Simulation summary

Calculations on Zr₂IrN₂ (No. 139) with r²SCAN yield a density of 10.56 g/cm³, an energy above competing phases of -5 meV/atom, a cohesive energy of 7.20 eV/atom and a states at Fermi level of 0.35 per eV per atom.
Calculations on Pb2Si2PoO8 (C2/m) with r2SCAN+rVV10 yield a density of 7.75 g/cm³ and a cohesive energy of 5.22 eV/atom.
With r²SCAN, we obtain for Ca₃CCl (No. 156) a density of 2.19 g/cm³ and a states at Fermi level of 0.444 per eV per atom.
With r²SCAN, we obtain for Na₂PbHgTe₄ (No. 121) a density of 6.30 g/cm³, an energy above competing phases of 119 meV/atom, a cohesive energy of 2.31 eV/atom and a states at Fermi level of 0.10 per eV per atom.
Calculations on SrAgPb (No. 194) with r2SCAN+rVV10 yield a density of 7.98 g/cm³, an energy above competing phases of 58 meV/atom, a cohesive energy of 3.18 eV/atom and a states at Fermi level of 0.47 per eV per atom.
With r²SCAN, we obtain for SrS₄ (No. 5) a density of 2.65 g/cm³ and an energy above competing phases of 129 meV/atom.
Calculations on CeThN₂Te (No. 129) with r²SCAN yield a density of 8.21 g/cm³, an energy above competing phases of 5 meV/atom and a cohesive energy of 6.29 eV/atom.
With r²SCAN, we obtain for Ti₂Cu₂SiP (No. 26) a density of 5.86 g/cm³, an energy above competing phases of 37 meV/atom, a cohesive energy of 4.89 eV/atom and a states at Fermi level of 0.49 per eV per atom.
With r²SCAN, we obtain for LiMg₂TcN₄ (No. 7) a density of 3.50 g/cm³, an energy above competing phases of -17 meV/atom and a cohesive energy of 4.50 eV/atom.
Calculations on KMo3S6 (P-62m) with r2SCAN+rVV10 yield a density of 3.93 g/cm³, an energy above competing phases of 49 meV/atom, a cohesive energy of 4.74 eV/atom and a states at Fermi level of 0.71 per eV per atom.
With HSE, we obtain for ThPN3 (Pm-3m) a density of 10.29 g/cm³.
With r²SCAN, we obtain for ZrVO3(PO4) (P213) a density of 2.90 g/cm³, an energy above competing phases of -6 meV/atom and a cohesive energy of 6.24 eV/atom.
With r2SCAN+rVV10, we obtain for Bi₂IBr (No. 12) a density of 7.10 g/cm³, an energy above competing phases of 8 meV/atom and a cohesive energy of 2.44 eV/atom.
Calculations on BaMgF4 (Cmc21) with r²SCAN yield a density of 4.54 g/cm³, an energy above competing phases of 4 meV/atom and a cohesive energy of 5.23 eV/atom. In the lab, it shows a density of 4.5 g/cm³.
With r2SCAN+rVV10, we obtain for CsK₂Au₃Sb₂ (No. 166) a density of 6.98 g/cm³, an energy above competing phases of -18 meV/atom and a cohesive energy of 3.00 eV/atom.
With optB86b-vdW, we obtain for Hg3IrF6 (P-31m) a density of 9.26 g/cm³, an energy above competing phases of 92 meV/atom and a states at Fermi level of 0.99 per eV per atom.
With r²SCAN, we obtain for SrPb₂F₆ (No. 139) a density of 6.71 g/cm³, an energy above competing phases of 0 meV/atom and a cohesive energy of 4.53 eV/atom.
With r²SCAN, we obtain for ZrIrSb (No. 216) a density of 10.61 g/cm³, an energy above competing phases of -350 meV/atom and a cohesive energy of 6.23 eV/atom.
Calculations on HfTiO₄ (No. 119) with r²SCAN yield a density of 6.32 g/cm³, an energy above competing phases of 46 meV/atom and a cohesive energy of 7.25 eV/atom. Experiment gives HfTiO4 (Pbcn) a density of 7.21 g/cm³.
With vdW-DF3-opt2, we obtain for MoN₂H₂ (No. 160) a density of 5.23 g/cm³.
Calculations on KGeBr₃ (No. 161) with r2SCAN+rVV10 yield a density of 3.45 g/cm³, an energy above competing phases of 23 meV/atom and a cohesive energy of 3.02 eV/atom.
With r²SCAN, we obtain for NaVWO₆ (No. 2) a density of 5.07 g/cm³, an energy above competing phases of 3 meV/atom and a cohesive energy of 5.83 eV/atom.
Calculations on Mg₂InSbO₆ (No. 146) with r²SCAN yield a density of 5.65 g/cm³, an energy above competing phases of -3 meV/atom and a cohesive energy of 4.79 eV/atom. Experiment gives Mg2InSbO6 (rhombohedral Mg3TeO6 type, R-3) a density of 5.43 g/cm³ (X-ray density).
Calculations on Li3BN2 (P42/mnm) with r2SCAN+rVV10 yield a density of 1.80 g/cm³, an energy above competing phases of -201 meV/atom and a cohesive energy of 4.44 eV/atom. Measurements on Li3BN2 (α, tetragonal, P42212) find a density of 1.75 g/cm³ (experimental density).
Calculations on K4P2S6 (C2/m) with r²SCAN yield a density of 1.93 g/cm³, an energy above competing phases of 29 meV/atom and a cohesive energy of 3.42 eV/atom.
With r2SCAN+rVV10, we obtain for Pb₄HgTe₅ (No. 166) a density of 8.45 g/cm³ and a cohesive energy of 2.95 eV/atom.
With r2SCAN+rVV10, we obtain for RbAuTe (No. 63) a density of 6.17 g/cm³, an energy above competing phases of 34 meV/atom and a cohesive energy of 3.09 eV/atom.
With GGA-PBE, we obtain for BaYSi₄ (No. 191) a density of 4.25 g/cm³, an energy above competing phases of 60 meV/atom, a cohesive energy of 4.49 eV/atom and a states at Fermi level of 0.51 per eV per atom.
Calculations on LuNiSi (No. 62) with r²SCAN yield a density of 9.11 g/cm³, an energy above competing phases of -36 meV/atom, a cohesive energy of 5.42 eV/atom and a states at Fermi level of 0.46 per eV per atom.
With HSE06+D3, we obtain for MoS₃ (No. 2) a density of 4.07 g/cm³ and an energy above competing phases of 280 meV/atom.
Calculations on SrS₂ (No. 127) with r²SCAN yield a density of 3.45 g/cm³ and an energy above competing phases of 67 meV/atom.
Calculations on NaZnP (No. 194) with r2SCAN+rVV10 yield a density of 3.38 g/cm³, an energy above competing phases of -104 meV/atom and a cohesive energy of 2.66 eV/atom.